First-principles data

Q: What does r2SCAN+SOC give for hole carriers in YCuMgTe$_{3}$ (space group P2$_{1}$/m, monoclinic) (remark: The undoped crystal's own electrons and holes change the coefficient by 10 μV/K or more up to 10¹⁸ per cm³ at 600 K and up to 10¹⁹ at 900 K, and the second set's often at heavier doping and lower temperature too. Those values hang on the gap, and on giving electrons and holes the same relaxation time. r2SCAN usually makes a gap too narrow. HSE06 gives these bands a gap of 0.88 eV)?
A: The thermoelectric power (TEP) at 300 K with doping of 1e+21 per cubic centimetre is -1 μV K⁻¹.

Task: estimate the DFT (r2SCAN) result for iridium-193 Mössbauer spectra of MoCrCoIr (space group Pmmm, orthorhombic).
Answer: quadrupolar splitting for Ir 0.59 mm/s, Ir-site V$_{zz}$ 3.41 ×10²¹ V/m² and EFG asymmetry parameter η at the Ir site 0.88

Q: What does r2SCAN with HSE06 band edges give for Nb on Ti's site in Ti2O(PO4)2 (space group P-1) (site 2i at 0.28 0.77 0.15, in the growth that favours it most) (remark: further charges may be stable)?
A: The E$_{form}$ (E$_{F}$ at midgap) is -0.78 eV.

Task: estimate the r2SCAN+rVV10 and r2SCAN result for Cu$_{2}$MgGeTe$_{4}$ (space group I$\bar{4}$2m, tetragonal).
Answer: hole polaron effective mass 0.52 mₑ

Task: estimate the r2SCAN+rVV10 with HSE06 band edges result for monolayer PbI2 on VN(100) (remark: this method failed a lab check: a barrier's change between two contacts, against spectra).
Answer: electron injection barrier -0.439 eV

Task: estimate the r2SCAN shifted to the HSE06 gap result for Fr3BiF7 (space group Cm).
Answer: birefringence Δn at long wavelengths 0.056, birefringence (λ = 589 nm) 0.038 and absorption threshold for vertical transitions at α = 1 μm⁻¹ 1.47 eV

Task: estimate the r2SCAN with HSE06 band edges result for $\mathrm{Al_{N}}$ in 4H-aluminum nitride (2a position (0, 0, 0.31), optimal growth conditions for forming this defect) (remark: further charges may be stable).
Answer: energy of formation for net charge +3 with the electron chemical potential at the VBM -0.84 eV

Q: What does DFT (r2SCAN) give for gold-197 Mössbauer spectra of BaAuZn$_{2}$P (space group I4mm, tetragonal)?
A: The quadrupolar splitting for Au is -1.05 mm/s, the Au-site V$_{zz}$ is -9.94 ×10²¹ V/m² and the EFG asymmetry parameter η at the Au site is 0.00.